DFT results

- indium gallium oxide (amorphous, 3 In per 1 Ga), In atom (bonded to 5 O; 3.76 Å from the defect) at an O vacancy holding one H (charge +1; as H on metal; the missing O was bonded to 3 In and 1 Ga; nearest metals In at 2.0 Å, In at 2.2 Å, In at 2.3 Å, Ga at 2.9 Å and In at 3.7 Å): DFT-r2SCAN (remark: such values missed their lab check, which had only other elements; a learned potential made the glass) ¹¹⁵In quadrupolar coupling constant C_Q 345 MHz, electric field gradient asymmetry parameter 0.29